First-principles data

* SrB₂Se₆ (Cmce): r2SCAN+rVV10 second-order elastic constant C44 6.9 GPa, second-order elastic constant C55 6.7 GPa, second-order elastic constant C66 32.1 GPa